Computed values

formula; system; functional; remark; quadrupole coupling C_Q of ⁶⁷Zn [MHz]
low-density amorphous structure of InGaZnO4 at 5.53 grams per cubic centimetre; Zn atom (bonded to 4 O at 1.92 to 1.98 Å), non-defective cell, melt-quench realization 2; HSE06 on r²SCAN geometries; "such values missed their lab check; a learned potential made the glass"; -5.4